Simulation summary

1. amorphous SiO₂ with 4.1 OH/nm², reaction [C5H9O2]* + MoO2Cl2 → Cl* + [C5H9O2]MoO2Cl at a full inhibitor layer of pivalic acid (bound by tBuCOOH + OH* → C5H9O2* + H2O; 2.8 per nm²), less one molecule per cell,, 1.45 nm² supercell, gas pressure 10 Pa: transition-state theory on ωB97M-V//r²SCAN+rVV10 (remark: not checked against measurements; one patch of a glass that a learned potential made; the slab has a lower form; with estimated vibrations) log₁₀ of the net reaction rate per surface site (s⁻¹) at 250 °C, side reactions ignored -10.8, log₁₀ of the net reaction rate per surface site (s⁻¹) at 400 °C, side reactions ignored -8.6, log₁₀ of the net reaction rate per surface site (s⁻¹) at 550 °C, side reactions ignored -7.2
2. bare W(110) surface, reaction [C2H3O2]* + HfCp(OMe)3 → OMe* + [C2H3O2]Hf(C5H5)(OMe)2* (HfCp(OMe)3 = (cyclopentadienyl)trimethoxohafnium) at a full inhibitor layer of acetic acid (bound by AcOH → C2H3O2* + ½ H2; 7.4 per nm²), 1.48 nm² supercell, gas pressure 10 Pa: transition-state theory on optB88-vdW//r²SCAN+rVV10 (remark: not checked against measurements; from a constrained structure, not a true saddle; the final products' energy is unknown; with estimated vibrations) log₁₀ of the net reaction rate per surface site (s⁻¹) at 150 °C, side reactions ignored -61.5, log₁₀ of the net reaction rate per surface site (s⁻¹) at 250 °C, side reactions ignored -51.2, log₁₀ of the net reaction rate per surface site (s⁻¹) at 350 °C, side reactions ignored -44.1
3. bare Cu(111), reaction [C6H6N]* + HfCp2Cl2 → Cl* + [C6H6N]Hf(C5H5)2Cl (HfCp2Cl2 = dichlorobis(cyclopentadienyl)hafnium) at a full inhibitor layer of aniline (bound by aniline → C6H6N* + ½ H2; 5.4 per nm²), 1.48 nm² cell, gas at 10 Pa: transition-state theory on rev-vdW-DF2//r²SCAN+rVV10 (remark: not checked against measurements; a higher saddle may lie on the way; a surface atom is drawn up, over an unknown barrier; an inhibitor lifts off the surface, over an unknown barrier; an unconfirmed saddle; with estimated vibrations) log₁₀ of the net reaction rate per surface site (s⁻¹) at 150 °C, side reactions ignored -18.2, log₁₀ of the net reaction rate per surface site (s⁻¹) at 250 °C, side reactions ignored -15.0, log₁₀ of the net reaction rate per surface site (s⁻¹) at 350 °C, side reactions ignored -12.8
4. amorphous HfO₂ with 6.7 OH/nm², reaction HfCl4 → HfCl3* + Cl*, 1.19 nm² supercell, gas pressure 10 Pa: transition-state theory on rev-vdW-DF2//r²SCAN+rVV10 (remark: this method missed its lab check on sticking probabilities; one patch of a glass that a learned potential made; the product can fall back, so it assumes a further step that takes 1 s) log₁₀ of the net reaction rate per surface site (s⁻¹) at 150 °C, side reactions ignored -3.0, log₁₀ of the net reaction rate per surface site (s⁻¹) at 250 °C, side reactions ignored -2.4, log₁₀ of the net reaction rate per surface site (s⁻¹) at 350 °C, side reactions ignored -2.0, log₁₀ of the net reaction rate per surface site (s⁻¹) at 450 °C, side reactions ignored -1.7
5. amorphous Si3N4 with 4.3 NH2 and 4.3 NH per nm², reaction N-H* + Hf(NEtMe)4 → N-Hf(NEtMe)3* + HNEtMe (Hf(NEtMe)4 = tetrakis(ethylmethylamido)hafnium), 2.33 nm² cell, gas at 10 Pa: transition-state theory on r²SCAN+rVV10 (remark: this method missed its lab check on sticking probabilities; its edge-sharing tetrahedra may be unusually reactive; one patch of a glass that a learned potential made; the slab has a lower form) log₁₀ of the net reaction rate per surface site (s⁻¹) at 150 °C, side reactions ignored 3.8, log₁₀ of the net reaction rate per surface site (s⁻¹) at 250 °C, side reactions ignored 2.3, log₁₀ of the net reaction rate per surface site (s⁻¹) at 350 °C, side reactions ignored 1.2, log₁₀ of the net reaction rate per surface site (s⁻¹) at 450 °C, side reactions ignored 0.4
6. bare Mo(110), reaction Mo(C6H6)2 → C12H11Mo* + H* (by C-H scission) at a full inhibitor layer of (dimethylamino)trimethylsilane (bound by SiMe3(NMe2) → SiC5H14N* + ½ H2; 2.0 per nm²), less one molecule per cell,, 1.54 nm² cell, gas at 10 Pa: transition-state theory on rev-vdW-DF2//r²SCAN+rVV10 (remark: not checked against measurements; a structure isn't fully relaxed; with estimated vibrations) log₁₀ of the net reaction rate per surface site (s⁻¹) at 150 °C, side reactions ignored 4.2, log₁₀ of the net reaction rate per surface site (s⁻¹) at 250 °C, side reactions ignored 4.2, log₁₀ of the net reaction rate per surface site (s⁻¹) at 350 °C, side reactions ignored 4.1
7. bare Ru(0001) surface, reaction Hf(OtBu)4 → Hf(OtBu)3* + OtBu* (Hf(OtBu)4 = tetrakis(tert-butoxo)hafnium) at a full inhibitor layer of ethanol (bound by EtOH → C2H5O* + ½ H2; 5.7 per nm²), 1.57 nm² supercell, gas pressure 10 Pa: transition-state theory on optB88-vdW//r²SCAN+rVV10 (remark: not checked against measurements; from a constrained structure, not a true saddle; the final products' energy is unknown; the inhibitors move aside, over an unknown barrier; with estimated vibrations) log₁₀ of the net reaction rate per surface site (s⁻¹) at 150 °C, side reactions ignored -37.1, log₁₀ of the net reaction rate per surface site (s⁻¹) at 250 °C, side reactions ignored -31.0, log₁₀ of the net reaction rate per surface site (s⁻¹) at 350 °C, side reactions ignored -26.9
8. bare TiN(100), reaction Ru(tmm)(CO)3 → Ru(tmm)(CO)2* + CO* (Ru(tmm)(CO)3 = tricarbonyl(trimethylenemethane)ruthenium) at a full inhibitor layer of pyridine (bound by pyridine → C5H4N* + ½ H2; 4.5 per nm²), 1.78 nm² cell, gas at 10 Pa: transition-state theory on r²SCAN+rVV10 (remark: not checked against measurements; a by-product's leaving isn't counted; an unconfirmed saddle; its electronic state is in doubt; the product can fall back, so it assumes a further step that takes 1 s; the top may be a constrained point on the way into the layer; with estimated vibrations) log₁₀ of the net reaction rate per surface site (s⁻¹) at 150 °C, side reactions ignored -26.0, log₁₀ of the net reaction rate per surface site (s⁻¹) at 250 °C, side reactions ignored -23.6, log₁₀ of the net reaction rate per surface site (s⁻¹) at 350 °C, side reactions ignored -22.0
9. amorphous Al₂O₃ with 7.2 OH/nm², reaction O-H* + HfCl4 → O-HfCl3* + HCl at a full inhibitor layer of acetic acid (bound by AcOH + OH* → C2H3O2* + H2O; 5.4 per nm²), less one molecule per cell,, 1.11 nm² supercell, gas pressure 10 Pa: transition-state theory on rev-vdW-DF2//r²SCAN+rVV10 (remark: not checked against measurements; one patch of a glass that a learned potential made; the reference layer relaxed to a lower form; the slab has a lower form; with estimated vibrations) log₁₀ of the net reaction rate per surface site (s⁻¹) at 150 °C, side reactions ignored -9.5, log₁₀ of the net reaction rate per surface site (s⁻¹) at 250 °C, side reactions ignored -5.6, log₁₀ of the net reaction rate per surface site (s⁻¹) at 350 °C, side reactions ignored -4.7